Calculated properties

## hydrogenated amorphous silicon carbide (SiC:H) with 42% H (modelled as Si40C44H60), one H2 molecule, at one cell's bottleneck, centred 1.78 Å from the nearest atom of the undisturbed glass, closest contact H to H 1.68 Å, at the transition state
r2SCAN+rVV10 results
remark: the glass is a bond-switching model
Bader charge of the molecule: -0.01 e
bond length in the molecule: 0.742 Å
largest displacement of an atom of the glass: 0.35 Å
strain energy of the glass: 0.13 eV

## methylated silica glass (SiCOH) with three Si atoms per methyl group (simulation cell Si30C10O55H30), one HF molecule, at the transition state in the bottleneck of one simulation cell, centered 1.83 Å from the nearest atom of the unperturbed glass, shortest contact F···H 2.10 Å
r2SCAN+rVV10 results
remark: the glass is a bond-switching model; the gas only turns or shifts at the saddle; a lower path may be missing
Bader charge of the molecule: -0.01 e
bond length in the molecule: 0.935 Å
largest displacement of an atom of the glass: 0.50 Å
strain energy of the glass: 0.10 eV

## amorphous SiO2, one HCl molecule, at one cell's bottleneck, in a ring of 9 Si and 9 O atoms, centred 2.51 Å from the nearest atom of the undisturbed glass, closest contact H to O 1.70 Å, at the transition state
r2SCAN+rVV10 results
remark: a learned potential made the glass
Bader charge of the molecule: -0.02 e
bond length in the molecule: 1.292 Å
largest displacement of an atom of the glass: 0.36 Å
strain energy of the glass: 0.20 eV

## organosilicate glass (SiCOH) with CH3/Si = 1 (Si22C22O33H66 model), one triplet O2 molecule, guest stationary in the most stable position of one cell, its centre 2.47 Å from the nearest atom of the empty glass, nearest guest–host pair O–H at 2.75 Å
r2SCAN+rVV10 results
remark: the glass is a bond-switching model; the search can miss sites where the gas takes an electron or reacts
Bader charge of the molecule: -0.02 e
share of the free molecule's spin that stays on it: 0.99
bond length in the molecule: 1.225 Å
largest displacement of an atom of the glass: 1.71 Å
strain energy of the glass: 0.02 eV

## a-C:H with a hydrogen content of 36 at.% (simulation cell C96H54), one CO2 molecule, saddle-point configuration in one cell's bottleneck window, ringed by 24 C atoms, centered 2.03 Å from the nearest glass atom before guest insertion, minimum guest–host separation 1.91 Å (O–H)
r2SCAN+rVV10 results
remark: the glass is a bond-switching model; for the intact gas, which may also react with the glass
Bader charge of the molecule: -0.07 e
longest bond length in the molecule: 1.172 Å
largest displacement of an atom of the glass: 0.37 Å
strain energy of the glass: 0.33 eV

## amorphous phase of Si4O5N2, one HCl molecule, guest stationary in the most stable position of one cell, its centre 3.14 Å from the nearest atom of the empty glass, nearest guest–host pair H–O at 1.89 Å
r2SCAN+rVV10 results
remark: a learned potential made the glass; for the intact gas, which may also react with the glass
Bader charge of the molecule: 0.00 e
bond length in the molecule: 1.297 Å
largest displacement of an atom of the glass: 0.04 Å
strain energy of the glass: 0.03 eV

## porous OSG low-k dielectric (SiCOH) with Si:CH3 = 3:2 (represented by Si27C18O45H54), one HCl molecule, saddle point at one cell's diffusion bottleneck, centred 3.18 Å from the closest atom of the pristine glass, with a shortest contact of 2.12 Å (H–H)
r2SCAN+rVV10 results
remark: the glass is a bond-switching model; the top is approximate, as no saddle converged
Bader charge of the molecule: -0.02 e
bond length in the molecule: 1.283 Å
largest displacement of an atom of the glass: 0.09 Å
strain energy of the glass: 0.01 eV

## borophosphosilicate glass with three B and two P to 14 Si (modelled as Si28B6P4O75), one Cl2 molecule, at one cell's lowest site, centred 2.91 Å from the nearest atom of the undisturbed glass, closest contact Cl to O 2.66 Å, at rest
r2SCAN+rVV10 results
remark: the glass is a bond-switching model
Bader charge of the molecule: -0.02 e
bond length in the molecule: 1.990 Å
largest displacement of an atom of the glass: 0.15 Å
strain energy of the glass: 0.06 eV

## amorphous phase of Al2SiO5, one H2 molecule, guest stationary in the most stable position of one cell, its centre 2.37 Å from the nearest atom of the empty glass, nearest guest–host pair H–O at 2.27 Å
r2SCAN+rVV10 results
remark: a learned potential made the glass
Bader charge of the molecule: 0.00 e
bond length in the molecule: 0.756 Å
largest displacement of an atom of the glass: 0.05 Å
strain energy of the glass: 0.03 eV

## fluorosilicate glass (SiOF) with 7 atomic percent fluorine (model composition Si36F8O68), one H2 molecule, at the top of the barrier for crossing a ring of 7 Si and 7 O at one periodic cell's bottleneck, centred 2.06 Å from the nearest atom of the undisturbed structure, closest gas–glass contact H–O 2.37 Å
r2SCAN+rVV10 results
remark: the glass is a bond-switching model
Bader charge of the molecule: 0.01 e
bond length in the molecule: 0.741 Å
largest displacement of an atom of the glass: 0.44 Å
strain energy of the glass: 0.14 eV

## hydrogenated amorphous silicon carbonitride (a-SiCN:H, 21 at.% H, Si46N32C26H28 cell), one HCl molecule, guest stationary in the most stable position of one cell, its centre 1.6 Å from the nearest atom of the empty glass, nearest guest–host pair H–N at 1.92 Å
r2SCAN+rVV10 results
remark: the glass is a bond-switching model; bonds of the glass change; for the intact gas, which may also react with the glass; counted from a lower form of the glass
Bader charge of the molecule: -0.05 e
bond length in the molecule: 1.333 Å
largest displacement of an atom of the glass: 3.19 Å
strain energy of the glass: 0.06 eV

## amorphous silicon oxycarbide with 9% C and no H (modelled as Si42C10O64), one NO molecule, at one cell's bottleneck, in a ring of 7 Si and 7 O atoms, centred 2.29 Å from the nearest atom of the undisturbed glass, closest contact O to O 2.50 Å, at the transition state
r2SCAN+rVV10 results
remark: the glass is a bond-switching model; the search can miss sites where the gas takes an electron or reacts; the barrier is only a lower bound for its path
Bader charge of the molecule: -0.02 e
share of the free molecule's spin that stays on it: 0.96
bond length in the molecule: 1.163 Å
largest displacement of an atom of the glass: 0.26 Å
strain energy of the glass: 0.19 eV

## organosilicate glass (SiCOH) with CH2 as a quarter of its bridges (modelled as Si32C16O48H32), one HF molecule, at one cell's bottleneck, in a ring of 7 Si, 1 C and 6 O atoms, centred 2 Å from the nearest atom of the undisturbed glass, closest contact H to O 1.45 Å, at the transition state
r2SCAN+rVV10 results
remark: the glass is a bond-switching model
Bader charge of the molecule: -0.07 e
bond length in the molecule: 0.964 Å
largest displacement of an atom of the glass: 0.65 Å
strain energy of the glass: 0.38 eV

## borosilicate glass with four B to 15 Si (modelled as Si30B8O72), one H2 molecule, at one cell's lowest site, centred 2.95 Å from the nearest atom of the undisturbed glass, closest contact H to O 2.78 Å, at rest
r2SCAN+rVV10 results
remark: the glass is a bond-switching model
Bader charge of the molecule: 0.00 e
bond length in the molecule: 0.746 Å
largest displacement of an atom of the glass: 0.11 Å
strain energy of the glass: -0.01 eV

## H12Si108 model of a-Si:H with 10% H, one H2O molecule, at one cell's bottleneck, in a ring of 10 Si atoms, centred 1.96 Å from the nearest atom of the undisturbed glass, closest contact O to Si 1.94 Å, at the transition state
r2SCAN+rVV10 results
remark: a learned potential made the glass; bonds of the glass change; for the intact gas, which may also react with the glass; the gas is partly an ion, which semilocal DFT favours; a lower path may be missing
Bader charge of the molecule: -0.31 e
longest bond length in the molecule: 1.020 Å
largest displacement of an atom of the glass: 0.63 Å
strain energy of the glass: 1.31 eV

## amorphous Si28B24N54C8H10 cell representing SiBCN with 8 at.% H, one triplet O2 molecule, at one cell's bottleneck, in a ring of 2 Si, 5 B, 2 C and 5 N atoms, centred 1.31 Å from the nearest atom of the undisturbed glass, closest contact O to H 1.96 Å, at the transition state
r2SCAN+rVV10 results
remark: the glass is a bond-switching model; the search can miss sites where the gas takes an electron or reacts; for the intact gas, which may also react with the glass
Bader charge of the molecule: -0.20 e
share of the free molecule's spin that stays on it: 0.91
bond length in the molecule: 1.244 Å
largest displacement of an atom of the glass: 0.71 Å
strain energy of the glass: 0.46 eV

## amorphous Si40O40N18C10H14 cell representing SiOCN with 11 at.% H, one NO molecule, guest stationary in the most stable position of one cell, its centre 3 Å from the nearest atom of the empty glass, nearest guest–host pair O–H at 2.45 Å
r2SCAN+rVV10 results
remark: the glass is a bond-switching model; the search can miss sites where the gas takes an electron or reacts
Bader charge of the molecule: -0.03 e
share of the free molecule's spin that stays on it: 0.99
bond length in the molecule: 1.167 Å
largest displacement of an atom of the glass: 0.28 Å
strain energy of the glass: 0.01 eV

## hydrogenated amorphous silicon nitride (SiN:H) with 20% H (modelled as Si44N62H26), one NH3 molecule, at one cell's bottleneck, in a ring of 9 Si and 9 N atoms, centred 1.7 Å from the nearest atom of the undisturbed glass, closest contact N to H 1.66 Å, at the transition state
r2SCAN+rVV10 results
remark: the glass is a bond-switching model; for the intact gas, which may also react with the glass
Bader charge of the molecule: 0.03 e
longest bond length in the molecule: 1.020 Å
largest displacement of an atom of the glass: 0.91 Å
strain energy of the glass: 0.59 eV

## amorphous phase of ZrO2, one H2 molecule, at the top of the barrier for crossing a ring of 4 Zr and 4 O at one periodic cell's bottleneck, centred 1.66 Å from the nearest atom of the undisturbed structure, closest gas–glass contact H–O 1.57 Å
r2SCAN+rVV10 results
remark: a learned potential made the glass; for the intact gas, which may also react with the glass
Bader charge of the molecule: -0.05 e
bond length in the molecule: 0.764 Å
largest displacement of an atom of the glass: 0.42 Å
strain energy of the glass: 0.55 eV

## hydrogenated amorphous silicon carbonitride (SiCN:H) with 39% H (modelled as Si36N22C28H54), one CH4 molecule, at one cell's lowest site, centred 2.66 Å from the nearest atom of the undisturbed glass, closest contact H to H 2.36 Å, at rest
r2SCAN+rVV10 results
remark: the glass is a bond-switching model
Bader charge of the molecule: 0.01 e
longest bond length in the molecule: 1.092 Å
largest displacement of an atom of the glass: 0.07 Å
strain energy of the glass: 0.01 eV

## a-SiO2 (1 OH per 6 Si, Si36O75H6 supercell), one H2O molecule, guest stationary in the most stable position of one cell, its centre 2.45 Å from the nearest atom of the empty glass, nearest guest–host pair O–H at 1.73 Å
r2SCAN+rVV10 results
remark: the glass is a bond-switching model
Bader charge of the molecule: 0.02 e
longest bond length in the molecule: 0.971 Å
largest displacement of an atom of the glass: 0.96 Å
strain energy of the glass: 0.12 eV

## amorphous phase of AlN, one H2 molecule, guest stationary in the most stable position of one cell, its centre 1.98 Å from the nearest atom of the empty glass, nearest guest–host pair H–Al at 1.95 Å
r2SCAN+rVV10 results
remark: a learned potential made the glass; for the intact gas, which may also react with the glass
Bader charge of the molecule: -0.11 e
bond length in the molecule: 0.761 Å
largest displacement of an atom of the glass: 0.09 Å
strain energy of the glass: 0.06 eV

## silicon-rich hydrogenated amorphous silicon nitride (SiN:H) with 13% H (modelled as Si52N56H16), one H2O molecule, at one cell's lowest site, centred 2.38 Å from the nearest atom of the undisturbed glass, closest contact H to N 2.06 Å, at rest
r2SCAN+rVV10 results
remark: the glass is a bond-switching model; for the intact gas, which may also react with the glass
Bader charge of the molecule: -0.02 e
longest bond length in the molecule: 0.978 Å
largest displacement of an atom of the glass: 0.15 Å
strain energy of the glass: 0.06 eV

## amorphous phase of HfSiO4, one H2O molecule, at the transition state in the bottleneck of one simulation cell, centered 1.37 Å from the nearest atom of the unperturbed glass, shortest contact H···O 1.70 Å
r2SCAN+rVV10 results
remark: a learned potential made the glass; bonds of the glass change; for the intact gas, which may also react with the glass; the barrier is only a lower bound for its path
Bader charge of the molecule: 0.01 e
longest bond length in the molecule: 0.990 Å
largest displacement of an atom of the glass: 1.29 Å
strain energy of the glass: 1.80 eV